| Crystal | Space group | Case | Method | Remark | Result |
|---|---|---|---|---|---|
| CrZr3Si4C8 | P1 | - | optB88-vdW | - | magnetic moment 0.04 μB per atom |
| MgLiBN2 | I-4m2 | - | HSEsol | - | electron effective mass 0.48 electron masses |
| CaTaNbIr3 | I4/mmm | - | DFT-HSE06 | - | calculated band gap 0.00 eV |
| PbTeWO6 | P3 | - | PET-OMat-S (machine-learned potential) | - | shear modulus (Hill average) 24.64 GPa; Young's modulus (Hill average) 62.10 GPa; elastic constant C11 124.3 GPa; elastic constant C12 57.76 GPa; elastic constant C13 17.01 GPa; elastic constant C33 38.97 GPa |
| Zn2Ba2Se3S | P1 | - | DFT-HSE06 | - | density 4.032 g/cm³; mean distance to the nearest neighbour 2.629 Å; lattice constant a 8.974 Å; lattice constant b 8.973 Å; lattice constant c 8.970 Å |
| MgLa2BaS5 | I4/mcm | - | PET-OMat-S (machine-learned potential) | - | shear modulus (Hill average) 28.08 GPa; Young's modulus (Hill average) 72.02 GPa; elastic constant C11 89.04 GPa; elastic constant C12 38.51 GPa; elastic constant C13 34.98 GPa; elastic constant C33 101.5 GPa |
| Al7P2As4Sb | R3m | 4 GPa | TM | doubtful: the gap is so narrow that the bands may be crossed or inverted | calculated band gap 0.02 eV |
| CdZnSr4Si4O2S12 | P-4 | - | MACE-MPA-0 (machine-learned potential) | - | formation energy -1.49 eV per atom |
| HfH4 | C2/c | 2 GPa | r2SCAN+D3(BJ) | - | density of states within about 0.2 eV of the Fermi level 0.046 states/eV per atom |
| GaAlN2 | P3m1 | - | SCAN | - | volume 11.1 Å³ per atom |
| Ca2SO | Pmma | - | WC | - | lowest optical phonon at the zone centre (negative if imaginary) 44.24 cm⁻¹ |
| SnSeO5 | C2/c | - | PET-OMat-S (machine-learned potential) | - | lowest optical phonon at the zone centre (negative if imaginary) 34.63 cm⁻¹ |
| Ir5Sc4Y | P4/mmm | - | BEEF-vdW | - | volume 17.6 Å³ per atom |
| AgCuY2Se4 | Pm | +2.4% (001) biaxial strain | MACE-MPA-0 (machine-learned potential) | - | volume 26.0 Å³ per atom |
| Ca3Sr2Ba | P4/mmm | +2% (100) biaxial strain | r2SCAN+D3(BJ) | - | volume 50.0 Å³ per atom |
| GaCd2LiSe3S | Cm | ordered, space group Cm, 50% unlike pairs | DFT-HSE06 | - | calculated band gap 1.82 eV |
| InPd4Mn2P | R-3m | - | PBEsol+DMFT | - | calculated band gap 0.00 eV |
| BiFe2NaO6 | R3 | spin-paired calculation | DFT-PBEsol | - | volume 10.0 Å³ per atom |
| SnIn3Ag12 | P4/mmm | - | DFT-r2SCAN | - | formation energy -0.02 eV per atom |
| MgHgTe2 | Amm2 | - | SevenNet-0 (machine-learned potential) | - | volume 35.7 Å³ per atom |
| FeCuSb2O6 | R3 | - | DFT-HSE06 | - | largest spin moment on one atom 4.166 μB |
| magnesium boronitride | P4/mmm | +1% (001) biaxial strain | DFT-HSE06 | - | strain normal to the (001) plane -0.360 % |
| PtGdPO | P4/nmm | - | PBEsol+SOC | - | magnetic moment 1.72 μB per atom |
| Al3ScN4 | R3m | -0.75% (11-20) biaxial strain | MACE-MPA-0 (machine-learned potential) | - | volume 11.5 Å³ per atom |